[r2SCAN] Co12NdB6 (13-41) surface (space group R-3m): electron work function = 4.68 eV